DFT results

We ran BEEF-vdW on rev-vdW-DF2 geometries on an ordered monolayer of the carboxylic acid C9H18O2 (R-COOH → RCOO* + ½ H2, R = octyl) on bare θ-TaN(0001), ending in Ta (5.38 molecules per nm², 2 per cell) (remark: not checked against measurements; the uncoated surface has a lower, rebuilt form; a carboxylate has bent over, and binds through its carbon too) and found that its monolayer formation energy per molecule from the uncoated substrate and the vapor (negative values favorable) is -2.64 eV. When the reaction Sc* + F* + H(Me2amd)(g) → Sc(Me2amd)* + HF(g) (Me2amd = N,N'-dimethylacetamidinate) at a top Sc atom (originally bonded to 6 F) on ScF3(100) at its sixfold site (1.62 nm² cell) is calculated with r2SCAN+rVV10 (remark: not checked against measurements), the ΔE_uptake of the ligand is -0.22 eV. We ran r²SCAN on an O atom (bonded to 3 In and 1 Zn at 1.94 to 2.33 Å) in amorphous In-Ga-Zn-O (In:Ga:Zn = 3:1:1) (no defects, quench #8) (remark: such values missed their lab check; a learned potential made the glass) and found that its ¹⁷O NMR quadrupolar coupling parameter C_Q is 3.67 MHz and its asymmetry η_Q of the quadrupole coupling tensor is 0.13. We ran optB88-vdW on rev-vdW-DF2 geometries on an ordered monolayer of the sulfonic acid C12H26O3S (R-SO3H → RSO3* + H*, R = dodecyl, H* on a surface anion) on bare tetragonal SrTiO3(001), SrO-ended (Γ = 3.3 molecules nm⁻², 1/cell) (remark: this kind of calculation missed its lab check; such changes were mostly too negative) and found that its change in work function after coating, taken as the vacuum-level step with band bending neglected is 1.19 eV. We ran r²SCAN on an In atom (bonded to 5 O; to 6 O without the defect; 2.35 Å from the defect) at an O vacancy (charge +2; the missing O was bonded to 4 In; nearest metals In at 2.3 Å, In at 2.4 Å, In at 2.5 Å, In at 2.6 Å and Ga at 3.5 Å) in amorphous In-Ga-Zn-O (In:Ga:Zn = 3:1:2) (remark: such values missed their lab check, which had only other elements; a learned potential made the glass) and found that its ¹¹⁵In quadrupolar coupling constant C_Q is -135 MHz and its asymmetry η_Q of the quadrupole coupling tensor is 0.76. We ran optB86b-vdW on r2SCAN geometries on lithium impurity atoms dissolved in AuAl₂ in Fm3̄m (element-rich limits at μ_i = μ_i(pure element) or where a vacancy formation energy reaches zero, other compounds neglected) (remark: the same calculation in r2SCAN missed its lab check) and found that its equilibrium activation energy Q for diffusion via Al vacancies in the Au-rich limit, measured from its lowest-energy site is 1.98 eV and its activation energy for Al-vacancy-mediated diffusion at equilibrium under Al-rich conditions, referenced to the most stable site is 2.64 eV. When an O atom (bonded to 2 In and 2 Ga at 1.83 to 2.58 Å) in amorphous In-Ga-Zn oxide (In:Ga:Zn = 2:1:2) (defect-free, quenched sample 5) is calculated with r²SCAN (remark: such values missed their lab check; a learned potential made the glass), the ¹⁷O NMR quadrupolar coupling parameter C_Q is 4.33 MHz and the asymmetry η_Q of the quadrupole coupling tensor is 0.65. When an isolated 1.88 nm thick (101) slab of Al₃Hf in I4/mmm (D022, 21 layers thick, both faces Al-terminated, termination plane 0.90 Å over the next Al layer) is calculated with RPBE on rescaled r2SCAN geometries (remark: this method missed its lab check on elements' work functions; partly reconstructed from the ideal cut), the work function is 4.06 eV.